Computed values

[GGA-PBEsol] cubic TiIn in Pm3̄m, #221, on the lattice of HfIn: mean nearest-neighbour distance = 3.014 Å, mean distance between the titanium site and the 8 closest atoms = 3.014 Å